First-principles data

With r2SCAN+D3, we obtain for rock-salt CaS (Fm-3m) a highest phonon at Γ with LO-TO splitting of 357 cm⁻¹ and a LO phonon at Γ of 357 cm⁻¹. In the lab, CaS (Fm-3m) shows a zone-centre LO phonon of 342 cm⁻¹.
With r2SCANh, we obtain for hcp Mg (remark: the same as without the splitting, since it has no polar mode) a highest phonon at Γ with LO-TO splitting of 274 cm⁻¹.